Simulation summary

crystal, symmetry, functional, result
CMnSi2WY2, Cm, DFT (r2SCAN), number of 4d electrons per yttrium atom in filled states 2.1; number of 5d electrons per tungsten atom in filled states 5.1; W 5d-band center vs. EF (occupied states) -2.91 eV; number of 3d electrons per manganese atom in filled states 5.8; Mn 3d-band center vs. EF (occupied states) -2.46 eV; number of 3p electrons per silicon atom in filled states 3.0
AtO8RbS2, C2/m, DFT (r2SCAN), number of 2p electrons per oxygen atom in filled states 4.8; DOS-weighted average of E − E_VBM over occupied O 2p states -3.12 eV
Au7Cu5Y, Imm2, DFT (r2SCAN), number of 4d electrons per yttrium atom in filled states 2.1; Y 4d-band center vs. EF (occupied states) -3.48 eV; number of 3d electrons per copper atom in filled states 9.8; Cu 3d-band center vs. EF (occupied states) -2.69 eV; number of 5d electrons per gold atom in filled states 9.7; Au 5d-band center vs. EF (occupied states) -4.74 eV
Pd3RhSn4, Pm, DFT (r2SCAN), number of 4d electrons per rhodium atom in filled states 8.5; Rh 4d-band center vs. EF (occupied states) -2.47 eV; number of 4d electrons per palladium atom in filled states 9.3; Pd 4d-band center vs. EF (occupied states) -3.53 eV; number of 5s electrons per tin atom in filled states 1.4; Sn 5s-band center vs. EF (occupied states) -7.59 eV
La3Ni4Sn4, Immm, DFT (r2SCAN), number of 5s electrons per tin atom in filled states 1.4; Sn 5s-band center vs. EF (occupied states) -7.59 eV; number of 5p electrons per tin atom in filled states 3.0; Sn 5p-band center vs. EF (occupied states) -2.42 eV
Au3SbTe, R3m, r2SCAN+rVV10, number of 5d electrons per gold atom in filled states 9.7; Au 5d-band center vs. EF (occupied states) -3.41 eV; number of 5s electrons per antimony atom in filled states 1.7; Sb 5s-band center vs. EF (occupied states) -9.38 eV; number of 5p electrons per antimony atom in filled states 3.4; Sb 5p-band center vs. EF (occupied states) -3.05 eV
Pd2Sr2Zn, Immm, DFT (r2SCAN), number of 4d electrons per palladium atom in filled states 9.7; Pd 4d-band center vs. EF (occupied states) -2.95 eV; number of 3d electrons per zinc atom in filled states 10; Zn 3d-band center vs. EF (occupied states) -7.32 eV
BaO5TeZn, C2/c, DFT (r2SCAN), number of 5p electrons per barium atom in filled states 5.9; DOS-weighted average of E − E_VBM over occupied Ba 5p states -9.88 eV; number of 3d electrons per zinc atom in filled states 9.9; DOS-weighted average of E − E_VBM over occupied Zn 3d states -4.36 eV; number of 5s electrons per tellurium atom in filled states 0.7; DOS-weighted average of E − E_VBM over occupied Te 5s states -9.67 eV